r²SCAN+rVV10 run on one-layer CuAlP2S6 sheet adopting the CuInP2S6 structure, in a form with the mobile ion in the middle plane, moved towards the phosphorus, on the polar form's lattice (remark: not checked against measurements) finished: energy measured from the polar state = 166.35 meV per 10-atom cell